Calculated properties

Task: estimate the rev-vdW-DF2 result for Fr2K2Br3Cl (Pm) (remark: doubtful: it includes the strain energy of another functional's geometry).
Answer: energy of mixing from FrKCl2 and FrKBr2 in the R-3m structure 3.253 meV/atom